Within r2SCAN+rVV10, Ca-Ta co-doped wurtzite AlN with 8.33% Ca and 4.17% Ta on the cation sites (unstressed single-domain crystal, disorder represented by a single Al$_{42}$Ca$_{4}$Ta$_{2}$N$_{48}$ quasirandom cell) (remark: this method missed its lab check) is found to have a 33 component of the piezoelectric strain tensor d of 8.1 pm/V, a 31 component of the piezoelectric strain tensor d of -3.2 pm/V, a 15 component of the piezoelectric strain tensor d of -3.2 pm/V and a thin-film piezoelectric coefficient d33,f along c, substrate-clamped of 5.59 pm/V. Within ωB97X-D3(BJ), gaseous TeS (name: tellurium monosulfide) is found to have a Te–S interatomic distance of 2.198 Å. Within r2SCAN+rVV10, the reaction PH3(g) → PH2* + H* (dissociative adsorption) at the two atoms of one dimer (bare Si and bare Si) on clean silicon-terminated germanium (001) surface, 2×1 (2.56 nm² simulation cell) (remark: this method missed its lab check on barriers) is found to have an activation energy from the adsorbed state of 0.65 eV, an E$_{TS}$ relative to separated reactants of -0.62 eV and a reverse barrier of 1.79 eV. The band of the rock of CH2 bonded to C and N (mixed with the rock of CH3 bonded to C; rock of CH3 bonded to N; the higher in wavenumber of 2 such; one mode per cell) at the reacting site after the step N-H* + Hf(NEtMe)4 → N-Hf(NEtMe)3* + HNEtMe on (NH$_{2}$ + H)/AlN(10$\bar{1}$0) at full coverage (one NH$_{2}$ atop each surface Al, one H atop each surface N) (slab model with a cell area of 0.9 nm²) was studied in rev-vdW-DF2 (remark: the product may have lower forms), where its harmonic vibrational frequency equals 1124 cm-1. Within ωB97M-V//ωB97X-D3(BJ), the vapor-phase elimination of atomic O from PO$_{2}$F to give POF (remark: not checked against measurements) is found to have a bond dissociation energy at 0 K of 4.58 eV. Within rev-vdW-DF2//r2SCAN+rVV10, the reaction IrCl2* + PMe3(g) → IrCl2(PMe3)* at the added Ir atom (originally bonded to 3 Ir) on Ir(111) with a single adatom (in-plane supercell area: 1.59 nm2) (remark: not checked against measurements; a state may be metastable) is found to have a ΔE$_{uptake}$ of the ligand of -2.43 eV. An O atom (in O2; bonded to O, and to As of the surface) of reacted O3 (split into O2 (on As and Ga) and O (on Ga)) on bare GaAs(110) (coverage 0.74 per nm²) was studied in HSE06 ΔSCF on r2SCAN+rVV10 geometries (remark: its lab check passed, but had no case like this; other products may be lower; less sure, as electrons probably drifted into a level that the hole pulls down), where its O 1s core ionization energy (relative to the vacuum level of the surface with no adsorbate, calibrated using one experimental peak) equals 536.81 eV. Bis(cyclopentadienyl)ruthenium adsorbed on a full inhibitor layer of butylphosphonic acid (bound by BuPO3H2 → PC4H10O3* + ½ H2; 5.4 per nm²), less one molecule per cell, on Cu (111), bare (10 Pa gas pressure, 1.48 nm² cell) was studied in transition-state theory on rev-vdW-DF2//r2SCAN+rVV10 (remark: not checked against measurements; the reference layer relaxed to a lower form; with estimated vibrations), where its log10 of the equilibrium site occupancy (fraction of sites) by the intact molecule at 250 °C, neglecting reactions equals -9.2. adsorbed Ni(cyclo-CCHCHCHCH) on the (111) facet of nickel was studied in optB88-vdW//rev-vdW-DF2 (remark: the same calculation in rev-vdW-DF2 missed its lab check), where its energy of formation from Ni(s), CH$_{4}$(g) and H$_{2}$(g) equals 5.80 eV. Within r2SCAN+rVV10, the reaction Al-O + CH3OH → Al-OCH3 + H-O of one molecule with one Al-O bond in amorphous-phase Al$_{2}$O$_{3}$ (at one 1.91 Å bond picked as typical, with the attacked Al bonded to 5 O, and the leaving O to 4 Al at angles of 91°, 92° and 156° to the bond, at the transition state) (remark: a learned potential made the glass; other bonds change too; the attacked bond doesn't fully break) is found to have a Bader charge on the attacked Al atom of 2.51 e, a Bader charge q(O) of the leaving atom of -1.58 e, a Bader charge q of the O from the incoming molecule of -1.34 e and an atoms-in-molecules (AIM) net charge of the transferred hydrogen of 0.62 e. Within HSE06 (partly with r2SCAN force constants) + T-matrix and Boltzmann transport, the Hf$_\text{Ga}$ defect in IGZO (ZnInGaO$_{4}$) [R3m] (ordered structure, charge state +1, phonon-carrier scattering neglected, directionally averaged) (remark: the same calculation in r2SCAN missed its lab check on dopants that give free carriers; the defect's scattering is probably a little low; the real, disordered material conducts heat much less well) is found to have a defect concentration n$_{d}$ that lowers κ$_{L}$ by 10% at 300 K of 5.7e+19 per cm³. The reaction RuCp2 → C10H9Ru* + H* (by C-H scission; RuCp2 = bis(cyclopentadienyl)ruthenium) at a full inhibitor layer of butylphosphonic acid (bound by BuPO3H2 → PC4H10O3* + ½ H2; 5.7 per nm²), less one molecule per cell, on Ru (0001), bare (10 Pa gas pressure, 1.57 nm² cell) was studied in transition-state theory on r2SCAN+rVV10 (remark: not checked against measurements; an unconfirmed saddle; assumes that the H is carried off; the reference layer relaxed to a lower form; the top may be a constrained point on the way into the layer; with estimated vibrations), where its log10 of the net rate per site in s⁻¹ at 150 °C, ignoring competing reactions equals -16.0, its log10 of the net rate per site in s⁻¹ at 250 °C, ignoring competing reactions equals -13.0 and its log10 of the net rate per site in s⁻¹ at 350 °C, ignoring competing reactions equals -10.9. Zr2Ni2Sn [P4/mbm] was studied in RPBE (remark: not checked against measurements; the lattice has imaginary phonons at 295 K in one or more functionals), where its ballistic-limit conductance per cross-sectional area, current crossing the (001) plane equals 0.697 ×10¹⁵ S/m², its ballistic-limit conductance per cross-sectional area, current crossing the (100) plane equals 0.299 ×10¹⁵ S/m², its ballistic-limit conductance per cross-sectional area, current crossing the (110) plane equals 0.285 ×10¹⁵ S/m², its ballistic-limit conductance per cross-sectional area, current crossing the (101) plane equals 0.639 ×10¹⁵ S/m², its ballistic-limit conductance per cross-sectional area, current crossing the (111) plane equals 0.596 ×10¹⁵ S/m² and its orientation-averaged ballistic conductance per unit area equals 0.449 ×10¹⁵ S/m². Within RPBE, a single Ru adatom on Co(0001) with Pb in a quarter of its top layer (remark: the adatom is metastable, as it's lower once it enters or rearranges the surface; the added element's arrangement is assumed) is found to have an adatom–Co bond length (shortest) at the most stable site of 2.42 Å, a height h at the preferred adsorption site, above the top atom of the clean surface of 0.63 Å, a Bader charge q in the most favorable site of -0.29 e and an adatom local spin magnetic moment, magnitude, by Hirshfeld analysis at the energetically most favourable site of 1.67 μ_B. A freestanding nanowire (growth direction [100], diameter 0.98 nm) of elemental rhodium (Rh) [Fm$\bar{3}$m] (21 atoms per unit cell, T = 300 K, transport along the wire axis) was studied in RPBE on rescaled r2SCAN geometries (remark: not checked against measurements; functionals differ widely on its moments), where its conductance in the ballistic limit equals 11.0 G₀, its ballistic conductance normalised to cross-sectional area equals 1.09 ×10¹⁵ S/m², its ratio of ballistic conductance per cross-sectional area to that of the bulk equals 0.468 and its (σ/τ)/(σ/τ)_bulk at equal constant τ equals 0.174. Ti(NH$_{2}$)Br$_{3}$(a) → Ti(NH$_{2}$)Br$_{2}$(a) + Br(a) on TiN(100)-N/Ti was studied in r2SCAN+rVV10//rev-vdW-DF2 (remark: this method puts whole depositions too far uphill), where its reaction energy for separately adsorbed reactants and products equals 0.93 eV.